Computed values

| Formula | Symmetry | Method | Bulk modulus [GPa] |
|---|---|---|---|
| PtZrGe | F-43m, #216 | DFT-r2SCAN | 157 |